PET-OMat-S (machine-learned potential) predicts that tetragonal TiRu2RhAl2 in P4mm, tetragonal (remark: without LO-TO splitting) has a highest Γ-point phonon frequency of 356 cm-1.